Computed values

When GeSn6C (P3m1) ((0001) in-plane biaxial strain of +2.4%, no out-of-plane cell relaxation) is calculated with r2SCAN meta-GGA, the lowest zone-center optical phonon frequency (negative if imaginary) is 31.07 cm⁻¹.
We ran r2SCAN meta-GGA on MoZrSi2 (Pmm2) and found that its enthalpy of formation is -0.32 eV per atom.
We ran PBEsol+D3(BJ) on SnAg2GeBr6 (R3) (-3% strain applied along the [0001] axis) and found that its theoretical VBM–CBM gap is 2.56 eV.
We ran HSE06 hybrid DFT on GeC (Iba2) and found that its theoretical direct band gap is 1.511 eV.
We ran DFT-LDA on KRb2CsS2 (P-4m2) and found that its directionally averaged hole effective mass (harmonic mean) is 2.263 m₀.
When AlInCaCl4F2 (C2) is calculated with DFT-LDA, the enthalpy of formation is -2.39 eV per atom.
We ran DFT-LDA on ordered Si0.5Ge0.5 (P-4m2) and found that its cell volume per atom is 20.9 Å3/atom.
When NbSi3C4 (P3m1) is calculated with DFT (PBEsol), the cell volume per atom is 11.2 Å3/atom.
When CdZn2Te3 (Cmc21) is calculated with DFT (PBEsol) (remark: doubtful), the mean electronic dielectric constant ε∞ is 8.759 and the mean long-wavelength refractive index is 2.960.
We ran PET-OMAD-S+D3(BJ) (machine-learned potential) on Ga2Al4Sb3As3 (Pmm2) and found that its enthalpy of formation is -0.15 eV per atom.
When MoW3Si2C6 (P3m1) is calculated with DFT-LDA, the enthalpy of formation is 0.37 eV per atom.
We ran r2SCAN meta-GGA on platinum digermanide (Pnnm) (+1.2% strain applied along the [001] axis) and found that its longest center-to-vertex distance in the Ge coordination polyhedron is 2.542 angstrom and its ⟨ε⊥⟩ is -0.302 %.
We ran r2SCAN meta-GGA on RuLi (P-6m2) and found that its ρ0λ within the basal plane is 3.668 10⁻¹⁶ Ω m² and its bulk resistivity × MFP, c direction is 784.7 10⁻¹⁶ Ω m².
We ran AM05 on InMn (P4/mmm) and found that its cell volume per atom is 16.7 Å3/atom.
When K3TaS2Se2 (Fmm2) is calculated with PET-OMAD-S (machine-learned potential), the polycrystalline shear modulus in the Voigt-Reuss-Hill approximation is 5.62 GPa, the Hill-averaged Young's modulus is 15.16 GPa, the Poisson's ratio (Hill) is 0.348, the polycrystalline longitudinal sound velocity is 2.593 km/s, the polycrystalline shear wave velocity is 1.253 km/s and the Debye temperature ΘD from the average sound velocity is 134.7 K.
We ran HLE17 on PtPd2K2Te4 (C2/m) (remark: doubtful) and found that its effective mass of electrons is 0.69 m₀.
We ran r2SCAN+D3(BJ) on TaNbO2I6 (Cm) and found that its enthalpy of formation is -1.44 eV per atom.
We ran CAM-B3LYP on ZrSn2S2Se4 (P-3m1) and found that its theoretical VBM–CBM gap is 3.60 eV.
When CrTaSiC3 (P3m1) is calculated with DFT-LDA (remark: doubtful: it includes the strain energy of another functional's geometry), the enthalpy of formation is 0.25 eV per atom.
We ran r2SCAN meta-GGA on FeEuGe3 (I4mm) and found that its cell volume per atom is 18.8 Å3/atom.
We ran DFT (PBEsol) on AlPtCaBa (R3m) and found that its cell volume per atom is 32.4 Å3/atom.
When AuBaSi2Ge (I4mm) is calculated with r2SCAN meta-GGA, the basal-plane resistivity due to electron-phonon scattering at 300 K is 14.97 μΩ·cm, the e-ph resistivity at 300 K (I ∥ c) is 97.64 μΩ·cm, the electron-phonon coupling constant λ is 0.452 and the electronic mean free path ℓ at 300 K is 9.784 nm.
We ran DFT (PBEsol) on Cd2BeSe3 (P3m1) and found that its Debye temperature ΘD from the average sound velocity is 215.7 K.
When LuBaO6I (P312) ((0001) plane strained biaxially by +1%) is calculated with HSE06 hybrid DFT (remark: without LO-TO splitting), the maximum zone-center phonon frequency (no LO-TO splitting) is 714 cm⁻¹.